According to GGA-PBEsol, Zn substituting for In in corundum-type In2O3 (R-3c) (1 in 12) has a substitution energy E$_{sub}$ of 2.52 eV.
At the GGA-PBEsol level, Sn substituting for P in InPS$_{4}$ (I$\bar{4}$, #82) (sublattice concentration 1/5) (remark: doubtful: it includes the strain energy of another functional's geometry) shows a substitution energy E$_{sub}$ of 1.48 eV.